1. intermetallic CoFe in Pm-3m: LDA orbital moment of the most magnetic element 0.060 μB